formula	space group	functional	E_f [eV per atom]
Tb3NiGe2	Pnma	DFT (r2SCAN)	-0.89
Al1 Cu1 Sc4	Cm	DFT (r2SCAN)	-0.21
PtGeS3	C2/m	r2SCAN+rVV10	-0.44
Sr2Pt3AgZn4	P-4m2	DFT (r2SCAN)	-0.64